Calculated properties

Crystal; Symmetry; System; Method; Average volume per atom [Å³ per atom]
rhombohedral Ti5CN4; R-3m, No. 166; +2% biaxial strain parallel to (0001); PET-OMAD-S (machine-learned potential); 9.6
orthorhombic InAl6P5As2; Imm2, No. 44; -; GGA-PBEsol; 21.8